Computed values

Calculations on ClF3 adsorbed on bare C54-TiSi2(001) (coverage 0.64 per nm², reacted: split into Cl (on Ti) and 3 × F (on Ti), 3 Cl-F bonds opened) with r2SCAN+rVV10 (remark: the thin slab distorts; the surface is metastable, as it has a lower form) yield a shortest adsorbate–surface Cl–Ti distance of 2.25 Å and a shortest adsorbate–surface F–Ti distance of 1.79 Å.
Calculations on HfCp2Cl2 adsorbed on bare TiN(100) (associative (non-dissociative) adsorption at 0.86 nm⁻²) with r2SCAN+rVV10 (remark: the program warned about an electronic state) yield a shortest adsorbate–surface Cl–Ti distance of 2.67 Å, a largest Hf-Cl bond length change, adsorbed minus free molecule of 0.081 Å, a largest Hf-C bond length change, adsorbed minus free molecule of -0.052 Å and a largest change in C-C bond length on adsorption of 0.013 Å.